With a collision-limit estimate on CCSD(T)//PBE0-D3(BJ), we obtain for the gas-phase reaction WF5(NEt2) → WF5 + NEt2 (remark: not checked against measurements) a log10 of an upper bound on the high-pressure rate constant in s⁻¹ (200 °C) of -14.5, a log10 of an upper bound on the high-pressure rate constant in s⁻¹ (300 °C) of -8.4 and a log10 of an upper bound on the high-pressure rate constant in s⁻¹ (400 °C) of -4.1. Calculations on the gas-phase reaction TiPh(OMe)3 → Ti(OMe)3 + Ph with a collision-limit estimate on PBE0-D3(BJ) (remark: not checked against measurements) yield a log10 of an upper bound on the high-pressure rate constant in s⁻¹ (200 °C) of -9.4, a log10 of an upper bound on the high-pressure rate constant in s⁻¹ (300 °C) of -4.2 and a log10 of an upper bound on the high-pressure rate constant in s⁻¹ (400 °C) of -0.5. With a collision-limit estimate on ωB97M(2)//PBE0-D3(BJ), we obtain for the gas-phase reaction Cr(acac)3 → Cr(acac)2 + acac (acac: acetylacetonato) (remark: not checked against measurements) a log10 of an upper bound on the high-pressure rate constant in s⁻¹ (200 °C) of -15.0, a log10 of an upper bound on the high-pressure rate constant in s⁻¹ (300 °C) of -8.6 and a log10 of an upper bound on the high-pressure rate constant in s⁻¹ (400 °C) of -4.1. With a collision-limit estimate on PBE0-D3(BJ), we obtain for the gas-phase reaction MnCp(CO)2(N2) → MnCp(CO)(N2) + CO (remark: not checked against measurements) a log10 of an upper bound on the high-pressure rate constant in s⁻¹ (200 °C) of 0.2, a log10 of an upper bound on the high-pressure rate constant in s⁻¹ (300 °C) of 3.5 and a log10 of an upper bound on the high-pressure rate constant in s⁻¹ (400 °C) of 5.8. Calculations on the gas-phase reaction [Bi(OH)3]2 → 2 Bi(OH)3 with a collision-limit estimate on CCSD(T)//PBE0-D3(BJ) (remark: not checked against measurements) yield a log10 of an upper bound on the high-pressure rate constant in s⁻¹ (200 °C) of 9.4, a log10 of an upper bound on the high-pressure rate constant in s⁻¹ (300 °C) of 11.1 and a log10 of an upper bound on the high-pressure rate constant in s⁻¹ (400 °C) of 12.3. Calculations on the gas-phase reaction Ga(iPr-fmd) → Ga + iPr-fmd (iPr-fmd: N,N'-diisopropylformamidinato) with a collision-limit estimate on ωB97M(2)//PBE0-D3(BJ) (remark: not checked against measurements) yield a log10 of an upper bound on the high-pressure rate constant in s⁻¹ (200 °C) of -22.7, a log10 of an upper bound on the high-pressure rate constant in s⁻¹ (300 °C) of -15.7 and a log10 of an upper bound on the high-pressure rate constant in s⁻¹ (400 °C) of -10.8. Calculations on the gas-phase reaction AlMeCl2(NH3) → AlMeCl2 + NH3 with a collision-limit estimate on CCSD(T)//PBE0-D3(BJ) (remark: not checked against measurements) yield a log10 of an upper bound on the high-pressure rate constant in s⁻¹ (200 °C) of 2.7, a log10 of an upper bound on the high-pressure rate constant in s⁻¹ (300 °C) of 5.2 and a log10 of an upper bound on the high-pressure rate constant in s⁻¹ (400 °C) of 6.9. With a collision-limit estimate on r2SCAN-D4//PBE0-D3(BJ), we obtain for the gas-phase reaction TeH(CF3) → TeH + CF3 (remark: not checked against measurements; spin-orbit coupling is treated only roughly) a log10 of an upper bound on the high-pressure rate constant in s⁻¹ (200 °C) of -4.5, a log10 of an upper bound on the high-pressure rate constant in s⁻¹ (300 °C) of -0.7 and a log10 of an upper bound on the high-pressure rate constant in s⁻¹ (400 °C) of 1.9. Calculations on the gas-phase reaction ZnH(NMe2) → ZnH + NMe2 with a collision-limit estimate on PBE0-D3(BJ) (remark: not checked against measurements) yield a log10 of an upper bound on the high-pressure rate constant in s⁻¹ (200 °C) of -12.1, a log10 of an upper bound on the high-pressure rate constant in s⁻¹ (300 °C) of -6.9 and a log10 of an upper bound on the high-pressure rate constant in s⁻¹ (400 °C) of -3.2. With a collision-limit estimate on ωB97M(2)//PBE0-D3(BJ), we obtain for the gas-phase reaction Ru(nacnac)2 → Ru(nacnac) + nacnac (nacnac: N,N'-dimethyl-2,4-pentanediiminato) (remark: not checked against measurements; a ground state's spin is unsure) a log10 of an upper bound on the high-pressure rate constant in s⁻¹ (200 °C) of -27.9, a log10 of an upper bound on the high-pressure rate constant in s⁻¹ (300 °C) of -19.1 and a log10 of an upper bound on the high-pressure rate constant in s⁻¹ (400 °C) of -12.9. Calculations on the gas-phase reaction [Pb(NH2)2]2 → 2 Pb(NH2)2 with a collision-limit estimate on ωB97M(2)//PBE0-D3(BJ) (remark: not checked against measurements) yield a log10 of an upper bound on the high-pressure rate constant in s⁻¹ (200 °C) of 3.1, a log10 of an upper bound on the high-pressure rate constant in s⁻¹ (300 °C) of 6.0 and a log10 of an upper bound on the high-pressure rate constant in s⁻¹ (400 °C) of 8.1. Calculations on the gas-phase reaction Ti(SiH3)4 → Ti(SiH3)3 + SiH3 with a collision-limit estimate on ωB97M-V//PBE0-D3(BJ) (remark: not checked against measurements; a species has a lower, rearranged form) yield a log10 of an upper bound on the high-pressure rate constant in s⁻¹ (200 °C) of 1.7, a log10 of an upper bound on the high-pressure rate constant in s⁻¹ (300 °C) of 4.6 and a log10 of an upper bound on the high-pressure rate constant in s⁻¹ (400 °C) of 6.6. Calculations on the gas-phase reaction ZrCl4(thf) → ZrCl4 + THF (thf: tetrahydrofuran) with a collision-limit estimate on ωB97M(2)//PBE0-D3(BJ) (remark: not checked against measurements) yield a log10 of an upper bound on the high-pressure rate constant in s⁻¹ (200 °C) of 7.8, a log10 of an upper bound on the high-pressure rate constant in s⁻¹ (300 °C) of 9.6 and a log10 of an upper bound on the high-pressure rate constant in s⁻¹ (400 °C) of 10.8. Calculations on the gas-phase reaction Al(dmae)3 → Al(dmae)2 + dmae (dmae: 2-dimethylaminoethoxo) with a collision-limit estimate on ωB97M-V//PBE0-D3(BJ) (remark: not checked against measurements) yield a log10 of an upper bound on the high-pressure rate constant in s⁻¹ (200 °C) of -37.6, a log10 of an upper bound on the high-pressure rate constant in s⁻¹ (300 °C) of -27.3 and a log10 of an upper bound on the high-pressure rate constant in s⁻¹ (400 °C) of -20.0. Calculations on the gas-phase reaction Ru(C6H6)(cod) → Ru(cod) + C6H6 (cod: 1,5-cyclooctadiene) with a collision-limit estimate on r2SCAN-D4//PBE0-D3(BJ) (remark: not checked against measurements) yield a log10 of an upper bound on the high-pressure rate constant in s⁻¹ (200 °C) of -7.5, a log10 of an upper bound on the high-pressure rate constant in s⁻¹ (300 °C) of -2.9 and a log10 of an upper bound on the high-pressure rate constant in s⁻¹ (400 °C) of 0.4. With a collision-limit estimate on r2SCAN-D4//PBE0-D3(BJ), we obtain for the gas-phase reaction AlBr3(NH3) → AlBr3 + NH3 (remark: not checked against measurements) a log10 of an upper bound on the high-pressure rate constant in s⁻¹ (200 °C) of 0.6, a log10 of an upper bound on the high-pressure rate constant in s⁻¹ (300 °C) of 3.5 and a log10 of an upper bound on the high-pressure rate constant in s⁻¹ (400 °C) of 5.6.